Computed values

Crystal & Symmetry & System & Functional & Remark & Result & measured \\
\hline
RhNiTeO$_{6}$ & P4$_{2}$nm & - & HSE06 & without scattering by spins & lattice thermal conductivity along a at 300 K by the Boltzmann equation in HSE06 26.79 W/(m K); lattice thermal conductivity along b at 300 K by the Boltzmann equation in HSE06 26.79 W/(m K); lattice thermal conductivity along c at 300 K by the Boltzmann equation in HSE06 37.51 W/(m K); mean lattice thermal conductivity with one isotope of each element at 300 K by the Boltzmann equation in HSE06 31.31 W/(m K); lattice thermal conductivity in its best direction at 300 K by the Boltzmann equation in HSE06 37.51 W/(m K) & - \\
Cu2MgSiSe4 & I-42m & - & Boltzmann equation in r²SCAN & - & share of the lattice thermal conductivity that is tunnelling between modes at 300 K by the Boltzmann equation in r2SCAN 2.47 %; ratio of the best direction's lattice thermal conductivity to the worst's at 300 K by the Boltzmann equation in r2SCAN 1.22; lattice thermal conductivity in its worst direction at 300 K by the Boltzmann equation in r2SCAN 4.07 W/(m K); mean width of the phonons, as a share of their frequency, at 300 K by the Boltzmann equation in r2SCAN 2.23 %; mean lattice thermal conductivity at 300 K by the Boltzmann equation in r2SCAN 4.66 W/(m K) & - \\
VMg$_{2}$BiO$_{6}$ & Cmcm & - & r²SCAN & - & magnetic moment 0.00 μB/atom & - \\
SnNiCu$_{2}$O$_{4}$ & P2/m & - & r²SCAN & - & volume 12.1 Å³/atom & - \\
Sr2ZnSi3 & Fmmm & - & r²SCAN, harmonic & - & lowest optical phonon at Γ (negative if imaginary) by r2SCAN 82 cm⁻¹; highest phonon at Γ without the LO shift by r2SCAN 435 cm⁻¹; lowest phonon among the waves that double the cell (negative if imaginary) by r2SCAN 58 cm⁻¹; most imaginary phonon (negative, or 0 if there is none) by r2SCAN 0 cm⁻¹; top of the phonon spectrum by r2SCAN 435 cm⁻¹; mean phonon frequency by r2SCAN 191 cm⁻¹ & - \\
GeAs2Te4 & R-3m & - & r²SCAN+rVV10 & - & formation energy 0.00 eV/atom & - \\
TaCrBa$_{2}$O$_{6}$ & P6$_{3}$/mmc & - & r²SCAN+U & - & magnetic moment 0.00 μB/atom & - \\
ZnScGaO4 & R3m & - & r²SCAN & - & volume 11.3 Å³/atom & - \\
BaAg4Te3 & Cmcm & element: Te & r²SCAN+rVV10, harmonic & - & lowest optical phonon at Γ (negative if imaginary) by r2SCAN 14 cm⁻¹; highest phonon at Γ without the LO shift by r2SCAN 167 cm⁻¹; lowest phonon among the waves that double the cell (negative if imaginary) by r2SCAN -21 cm⁻¹; top of the phonon spectrum by r2SCAN 168 cm⁻¹ & - \\
InRhSc$_{2}$ & P4/mmm & - & r²SCAN+rVV10 & - & volume 19.3 Å³/atom & - \\
Rb2IrN2 & P-3m1 & - & r²SCAN & - & volume 25.0 Å³/atom & - \\
ZnMg$_{2}$LaP$_{3}$ & P6$_{3}$/mmc & - & perturbation theory (r²SCAN) & - & electronic permittivity, as AMSET was given it 9.0 & - \\
Ni$_{4}$TaP$_{2}$ & P4$_{2}$/mnm & - & r²SCAN+rVV10, from the optical spectrum & - & plasma energy of the free electrons 2.82 eV & - \\
CoMn$_{2}$B$_{2}$ & P4/mbm & - & r²SCAN, harmonic & - & lowest optical phonon at Γ (negative if imaginary) by r2SCAN 217 cm⁻¹; highest phonon at Γ without the LO shift by r2SCAN 731 cm⁻¹; lowest phonon among the waves that double the cell (negative if imaginary) by r2SCAN 138 cm⁻¹; most imaginary phonon (negative, or 0 if there is none) by r2SCAN 0 cm⁻¹; top of the phonon spectrum by r2SCAN 731 cm⁻¹; mean phonon frequency by r2SCAN 365 cm⁻¹ & - \\
Ta2Cr3Si & P63/mmc & - & the RPA on formation and cohesion (on r²SCAN's orbitals) & - & formation energy by the RPA -0.38 eV per atom; cohesive energy by the RPA 5.63 eV per atom & - \\
TiPb$_{2}$O$_{4}$ & P4$_{2}$/mbc & - & r²SCAN & - & magnetic moment 0.00 μB/atom & - \\
Co2CuGe2 & P-6m2 & - & OFR2 & - & density 8.40 g/cm³; states at Fermi level 0.49 per eV per atom & - \\
Co$_{4}$ThNd & Pmmm & - & r²SCAN & 4f moments left out & largest atomic moment 1.72 μB; magnetisation 0.00 T; size of the spin polarisation at Fermi level 0.00 %; lead of parallel spins over the best other order -34 meV per magnetic atom & - \\
Pd$_{12}$Sc$_{3}$Pa & P4/mmm & - & r²SCAN & - & formation energy -0.89 eV/atom & - \\
ZrHf$_{2}$O & Cc & - & r²SCAN & - & density 11.06 g/cm³; energy above competing phases 6 meV/atom; cohesive energy 6.79 eV/atom; states at Fermi level 0.27 per eV per atom & - \\
BiAl₈As₇ & F-43m, no. 216 & - & a fit to the RPA's screening (on r²SCAN's bands) & - & inverse range of the screening 1.17 Å⁻¹ & - \\
Ir$_{8}$V & I4/mmm & - & r²SCAN+rVV10 & - & density 21.02 g/cm³; energy above competing phases 21 meV/atom; cohesive energy 7.45 eV/atom; states at Fermi level 0.78 per eV per atom & - \\
Zn2Sn2Sb3P & C2 & - & r²SCAN+rVV10 & - & lattice thermal conductivity along a at 300 K by the Boltzmann equation in r2SCAN 10.23 W/(m K); lattice thermal conductivity along b at 300 K by the Boltzmann equation in r2SCAN 10.94 W/(m K); lattice thermal conductivity along c at 300 K by the Boltzmann equation in r2SCAN 10.42 W/(m K); free path beyond which half of the heat is carried at 300 K by the Boltzmann equation in r2SCAN 183.2 nm; mean lattice thermal conductivity with one isotope of each element at 300 K by the Boltzmann equation in r2SCAN 10.85 W/(m K); share of the heat-carrying phonons' scattering that is by four-phonon collisions at 300 K by the Boltzmann equation in r2SCAN 12.0 % & - \\
CdK$_{2}$GeS$_{4}$ & C2 & - & r²SCAN & - & formation energy -0.99 eV/atom & - \\
FeCo5Al4 & R-3m & - & r²SCAN, for the best-conducting or the mean polarisation & above a zero of ε1 at 0.57 eV that is too damped to count & energy of the lowest plasmon for the best-conducting or the mean polarisation 18.97 eV & - \\
(211) SnInCuSe$_{4}$ surface & Imma & - & r²SCAN & may be polar & surface energy 0.43 J/m2 & - \\
VLuO$_{3}$ perovskite & - & - & r²SCAN+U & - & volume 10.9 Å³/atom & - \\
Na$_{3}$GeTaSi$_{3}$O$_{12}$ & Cc & - & r²SCAN & - & bulk modulus 123 GPa & - \\
BeHg$_{4}$Se$_{5}$ & I$\bar{4}$ & - & Boltzmann equation in r²SCAN+rVV10 & - & mean width of the phonons, as a share of their frequency, in r2SCAN with dispersion forces at 300 K 12.0 % & - \\
In$_{5}$Ir$_{2}$Ba & Immm & - & r²SCAN, with independent particles & - & film's extinction coefficient k at 193 nm 2.06; film's refractive index n at 193 nm 1.33 & - \\
Al$_{3}$CuNi$_{4}$ & Cmmm & spin-orbit: if heavy & isotropic Eliashberg theory in r²SCAN & - & superconducting temperature by isotropic Eliashberg theory 0.0 K & - \\
tetragonal WSi2 & I4/mmm & - & revTPSS & - & calculated band gap 0.00 eV & WSi2 (hexagonal, P6222): band gap 0.4 eV (film, from temperature dependence of resistivity, resistivity versus temperature) \\